According to r²SCAN+rVV10, the reaction O-H* + (O)2AlEt* → (O)3Al* + C2H6 (later ligand exchange; following O-H* + AlEt3 → O-AlEt2* + C2H6 and then O-H* + O-AlEt2* → (O)2AlEt* + C2H6; the grafted Al is bonded to two O of the surface) on a-SiO$_{2}$ surface, OH coverage 4.1 nm⁻² (lateral cell area of 1.45 nm²) (remark: may be largely strain; one patch of a glass that a learned potential made) has a new Al-O bond length in the product of 1.72 Å.